Formula  Space group  Case  Functional  Remark  Result
HfPt  Pmma, No. 51  -  HSE06  -  calculated band gap E_g 0.00 eV
MgZn5S2Se4  Cm, No. 8  -0.5% uniaxial strain along [001]  HSE06  -  calculated band gap E_g 2.75 eV
Ba2Zn2OSe2F2  I4/mmm, No. 139  -  HSE06  without LO-TO splitting  highest phonon wavenumber at q = 0 (without LO–TO splitting) 339 1/cm
GaSc3N4  C2/m  -  HSE06  -  average distance d_avg from Sc to the 6 nearest atoms 2.222 Å